DFT results

According to PET-MAD-S 1.6 (machine-learned potential), a neutral Rh vacancy in Y5Rh2Pt in Fmmm (32-atom cell, from the pure elements) (remark: doubtful: it relaxed to a cell whose proportions differ from the given one's by over 8%) has a defect formation enthalpy ΔH_f of 2.28 eV.

According to HSEsol, MoCo2Si3 in R3m has a computed VBM–CBM gap of 0.68 eV.

According to r²SCAN, a silver-for-magnesium substitution in ZnRhMg in I4mm (1 in 9) (remark: doubtful) has a ΔE_sub of 0.71 eV.

At the PBEsol level, PtTa4 in I4/m shows an atomic volume of 17.1 Å3/atom.